1. tetragonal ordered Sn0.5Ge0.25Si0.25O2 in I-4, +1.5% biaxial strain parallel to (100), zero out-of-plane strain: GGA-PBEsol mean nearest-neighbour (NN) spacing 1.797 Å, distance from tin to the closest atom in its first coordination shell 2.075 Å, longest Sn–X distance (X = first-shell neighbor) 2.302 Å
2. hexagonal Zr4Al3C6 in P6_3/mmc, +3% [0001] uniaxial strain, lateral dimensions fixed: r²SCAN mean nearest-neighbour (NN) spacing 2.187 Å, distance from carbon to the closest atom in its first coordination shell 1.933 Å, longest C–X distance (X = first-shell neighbor) 2.425 Å
3. rhombohedral ordered Cd0.5Zn0.5Te0.5Se0.5 in R3m, under +2.4% shear between [1-100] and [0001]: GGA-PBEsol mean nearest-neighbour (NN) spacing 2.536 Å, distance from tellurium to the closest atom in its first coordination shell 2.628 Å, longest Te–X distance (X = first-shell neighbor) 2.804 Å
4. Si8C7Ge in Pm, +2% biaxial strain in the (100) plane, other dimensions held: GGA-PBEsol mean nearest-neighbour (NN) spacing 1.936 Å, distance from carbon to the closest atom in its first coordination shell 1.870 Å, longest C–X distance (X = first-shell neighbor) 2.075 Å
5. Pt3Ni3Ge2Si in Pm, -4.5% biaxial strain in the (001) plane, other dimensions held: GGA-PBEsol mean nearest-neighbour (NN) spacing 2.294 Å, distance from germanium to the closest atom in its first coordination shell 2.242 Å, longest Ge–X distance (X = first-shell neighbor) 2.676 Å
6. orthorhombic Fe2CoPt3Ni2 in Pmm2, under +2.25% shear between [001] and [010]: GGA-PBE mean nearest-neighbour (NN) spacing 2.589 Å, distance from iron to the closest atom in its first coordination shell 2.566 Å, longest Fe–X distance (X = first-shell neighbor) 2.761 Å
7. InSbS3, sheet: GGA-PBEsol mean nearest-neighbour (NN) spacing 2.628 Å, thickness excluding van der Waals radii 6.144 Å, unit cell dimension a 3.844 Å, mean bond length between the In site and its 6 nearest neighbours 2.668 Å
8. trigonal Ta2Mo3CN4 in P3m1, lattice fixed to that of Ta2V3CN4: GGA-PBE mean nearest-neighbour (NN) spacing 2.138 Å, mean bond length between the Mo site and its 6 nearest neighbours 2.136 Å